Computed values

At the ωB97M-V/SMD//B3LYP-D4 level, the reaction Si(OSiH₃)(OH)₂-OSiH₃ + CH3COOH (aq, Si-O cleavage, SiO₂ cluster model) (3 further explicit waters, etchant at 1 mol/L, associative path) (remark: this method missed its lab check) shows an E_elec(RC) rel. to isolated reactants of -45.2 kJ mol⁻¹, a ΔE‡_el (separated reactants → TS1, Si-O bond formation) of -1.1 kJ mol⁻¹, an electronic energy of the first intermediate (adduct) relative to the separated reactants of -7.5 kJ mol⁻¹, an Eel(TS2, H transfer) − Eel(separated reactants) of 6.5 kJ mol⁻¹, a relative electronic energy of the second intermediate (adduct, separated reactants set to zero) of 2.6 kJ mol⁻¹ and an electronic energy of the third transition state (Si–O bond breaking) with respect to the separated reactants of 7.4 kJ mol⁻¹. According to ωB97M-V/SMD//B3LYP-D4, attack by OH⁻(aq) on the SiON model cluster Si(OSiH₃)₂(NH₂)-OSiH₃ with rupture of the Si–O bond (3 further explicit waters, etchant at 1 mol/L, associative path) (remark: this method missed its lab check) has an E_elec(RC) rel. to isolated reactants of -32.3 kJ mol⁻¹, a ΔE‡_el (separated reactants → TS1, Si-O bond formation) of -36.5 kJ mol⁻¹, a ΔE_elec of the intermediate (adduct) vs. separated reactants of -94.4 kJ mol⁻¹, an electronic energy of the second saddle point (Si-O breaking) relative to the separated-reactant asymptote of -55.0 kJ mol⁻¹ and a ΔE_elec of the product complex vs. separated reactants of -112.6 kJ mol⁻¹. At the ωB97M-V/SMD//B3LYP-D4 level, the aqueous cleavage of the Ge-O bond of Ge(OH)3-OSiH3 (a cluster model of SiGe's oxide) by HF (3 further explicit waters, etchant at 1 mol/L, associative path) (remark: this method missed its lab check) shows an E_elec(RC) rel. to isolated reactants of -37.1 kJ mol⁻¹, an electronic energy change from the isolated reactants to the first TS (germanium–fluorine bond formation and 2 hydrogen transfers) of -29.3 kJ mol⁻¹, an electronic energy of the first intermediate (adduct) relative to the separated reactants of -55.0 kJ mol⁻¹, an Eel(TS2, H transfer) − Eel(separated reactants) of -40.7 kJ mol⁻¹, a relative electronic energy of the second intermediate (adduct, separated reactants set to zero) of -45.6 kJ mol⁻¹ and an electronic energy of the third transition state (Ge–O bond breaking) with respect to the separated reactants of -37.4 kJ mol⁻¹. According to ωB97M-V/SMD//B3LYP-D4, acidic Ta–O hydrolysis (cluster: TaO(OH)₂-OTaO(OH)₂, model for: Ta₂O₅, etchant: aq. H₃O⁺) (2 further explicit waters, etchant at 1 mol/L, hydrolysis) (remark: this method missed its lab check; includes the metal's uptake of water; the metal may hold too few waters; forms with a further bridge, which can be much lower, were left out) has an E_elec(RC) rel. to isolated reactants of -126.2 kJ mol⁻¹, an electronic energy of the Ta–O bond-breaking TS with respect to the isolated reactants of -59.7 kJ mol⁻¹ and a ΔE_elec of the product complex vs. separated reactants of -92.6 kJ mol⁻¹. At the ωB97M-V/SMD//B3LYP-D4 level, the aqueous oxidation of the Si-Si bond of Si(SiH3)(PH2)(OH)-SiH3 (a cluster model of silicon with phosphorus) by peracetic acid (3 further explicit waters, etchant at 1 mol/L, multistep oxidation) (remark: this method missed its lab check) shows an E_elec(RC) rel. to isolated reactants of -35.6 kJ mol⁻¹, an E_elec rel. to isolated reactants (TS1, Si-O formation/H transfer) of 21.8 kJ mol⁻¹, a ΔE_elec of the intermediate (adduct) vs. separated reactants of 3.3 kJ mol⁻¹, an electronic energy of the second transition state relative to the separated reactants (Si-O forms, Si-Si breaks and O-O breaks) of 23.2 kJ/mol and a ΔE_elec of the product complex vs. separated reactants of -579.7 kJ mol⁻¹. At the ωB97M-V/SMD//B3LYP-D4 level, the cleavage of the Sn–O bond in the tin-oxo resist model cluster Sn(CH₃)(OH)₂-OSn(OH)₂CH₃ by aqueous NH₃ (3 further explicit waters, etchant at 1 mol/L, a path on which the metal first binds the new group) (remark: this method missed its lab check; includes the metal's uptake of water; the metal may hold too few waters; forms with a further bridge, which can be much lower, were left out) shows an E_elec(RC) rel. to isolated reactants of -75.4 kJ mol⁻¹, a ΔE‡_el (separated reactants → TS1, Sn-N bond formation) of -52.9 kJ mol⁻¹, an electronic energy of INT1 (scissile bond intact, new group other than water bound to the metal) relative to the isolated reactants of -92.3 kJ mol⁻¹, an electronic energy of the second saddle point (2 H transferred) relative to the separated-reactant asymptote of -52.1 kJ mol⁻¹, a second-intermediate electronic energy (bond not yet cleaved, incoming non-water group coordinated to the metal, zero at infinitely separated reactants) of -99.5 kJ mol⁻¹ and an electronic energy of the third transition state (Sn–O bond breaking) with respect to the separated reactants of -76.3 kJ mol⁻¹. According to ωB97M-V/SMD//B3LYP-D4, the aqueous Si(NHSiH₃)₂(OH)-OSiH₃ + HF reaction (Si–O cleavage, silicon oxynitride cluster model) (3 further explicit waters, etchant at 1 mol/L, associative path) (remark: this method missed its lab check) has an E_elec(RC) rel. to isolated reactants of -26.7 kJ mol⁻¹, an electronic energy change from the isolated reactants to the first TS (silicon–fluorine bond formation and 2 hydrogen transfers) of -12.1 kJ mol⁻¹, an electronic energy of the first intermediate (adduct) relative to the separated reactants of -37.1 kJ mol⁻¹, an Eel(TS2, H transfer) − Eel(separated reactants) of -25.2 kJ mol⁻¹, a relative electronic energy of the second intermediate (adduct, separated reactants set to zero) of -32.1 kJ mol⁻¹ and an electronic energy of the third transition state (Si–O bond breaking) with respect to the separated reactants of -24.4 kJ mol⁻¹. According to ωB97M-V/SMD//B3LYP-D4, the aqueous cleavage of the Ge-H bond of GeH2(SiH3)-H (a cluster model of SiGe) by HF2⁻ (3 further explicit waters, etchant at 1 mol/L, direct path with no adduct) (remark: this method missed its lab check) has an E_elec(RC) rel. to isolated reactants of -18.2 kJ mol⁻¹, an electronic energy of the transition state relative to the separated reactants (Ge-F forms, Ge-H breaks and H transfer) of 83.3 kJ/mol and a ΔE_elec of the product complex vs. separated reactants of -18.4 kJ mol⁻¹.